{"compound": "Ca2Ru3O8 (calcium ruthenium oxide)", "space_group": "C2/m", "method": "r²SCAN", "bulk modulus B_0 [GPa]": 136}
{"compound": "TaGaC (tantalum gallium carbide)", "space_group": "P3m1", "method": "r²SCAN", "calculated density [g/cm3]": 10.45, "E_hull (compound itself excluded from the hull) [meV atom⁻¹]": 308, "cohesive energy (E_coh) [eV per atom]": 6.29, "electronic density of states at the Fermi level N(E_F) [per eV per atom]": 0.26}
{"compound": "α-quartz SiO2", "method": "derived from diffusion Monte Carlo on cohesion (with LDA's fixed nodes) and from the RPA on formation and cohesion (on r2SCAN's orbitals)", "RPA underestimation of the cohesive energy [eV per atom]": 0.32}
{"compound": "BiPO4", "space_group": "P213", "method": "r2SCAN, quasi-harmonic to first order", "α_V/3 at 300 K (r2SCAN) [ppm/°C]": 14.7, "average linear thermal expansion coefficient from 300 to 1000 K calculated with r2SCAN [ppm/°C]": 15.8, "thermodynamic Gruneisen parameter γ_th at T = 300 K from the r2SCAN meta-GGA": 1.06, "thermal pressure coefficient αK_T at 300 K calculated with r²SCAN [MPa/K]": 2.30}